Computed values

Within r2SCAN ΔSCF on r2SCAN+rVV10 geometries, a Br atom (in Br2HHfS; bonded to Hf; one of 2 alike) of the adsorbed product of the step O-HfBr3* + H2S → O-HfBr2(SH)* + HBr (earlier: HfBr4 binds at O-H and loses Br as HBr) on SiO2(101) (α-cristobalite, single SiOH: 4.9 nm⁻²) (θ = 0.61 nm⁻²) (remark: not checked against measurements; the product may have lower forms) is found to have a core-level Br 3d5/2 binding-energy shift (relative to Br bonded to Hf in gaseous HfBr4) of -1.36 eV, an initial-state part of the Br 3d5/2 shift (relative to Br bonded to Hf in gaseous HfBr4) of -0.80 eV and a final-state (screening) part of the Br 3d5/2 shift (relative to Br bonded to Hf in gaseous HfBr4) of -0.56 eV.